r2SCAN shifted to the HSE06 gap predicts that Ag5 F12 Zn2 (C2/m, no. 12) has a calculated optical absorption onset relative to Eg of 0.01 eV, an optical absorption edge at 10 μm⁻¹ (direct transitions only) of 1.66 eV, a direct-transition absorption coefficient α(589 nm) of 25 per μm and an ideal solar cell efficiency η (thickness L = 0.5 μm, direct absorption) of 31.4 %.
r2SCAN predicts that SrPtP (P213) has an atomic volume of 21.8 A^3/atom.